Si, complex formed by a substitutional silver impurity and a hydrogen interstitial (Ag_Si–H_i), most favourable atomic arrangement for each defect charge / hybrid DFT (HSE06) (remark: the spin is unsure; it may have changed its form) / (+1/0) transition level above the valence band maximum under -2% biaxial (001) in-plane strain, for the lowest-energy orientation: 0.254 eV / (+1/0) transition level above the valence band maximum under +2% biaxial (001) in-plane strain, for the lowest-energy orientation: 0.173 eV
Ge, gallium–vacancy pair (Ga_Ge–V_Ge), most favourable atomic arrangement for each defect charge / hybrid DFT (HSE06) (remark: the spin is unsure; it may have changed its form; a charge isn't stable at this strain) / (-1/-2) transition level above the valence band maximum under -2% biaxial (001) in-plane strain, for the lowest-energy orientation: 0.134 eV